Calculated properties

compound	symmetry	functional	result
tetragonal CeRhIn₅	P4/mmm	r2SCAN	volume 23.6 Å³/atom
Cs3KAu6S5	P31m	r2SCAN+rVV10	mean Bader charge (Cs) 0.81 e; mean Bader charge (K) 0.85 e; mean Bader charge (Au) -0.03 e; mean Bader charge (S) -0.62 e